tetragonal ScZr2Al (space group P4/mmm, No. 123)
functional: HSE06
enthalpy of formation: -0.26 eV per atom